crystal & case & theory & remark & Gibbs energy of the product complex relative to the separated reactants (25 °C) [kJ/mol] \\
\hline
Si–O bond scission in Si(OSiH3)(OH)F-OSiH3, a molecular model of SiO2, via acidic hydrolysis with H3O⁺ in water & 1 M etchant, 3 more waters treated explicitly, associative channel & LC-ωPBE-D3(BJ)/SMD//B3LYP-D4 & this method missed its lab check; probably too high, as the hydronium must stay beside the bond & 51.8 \\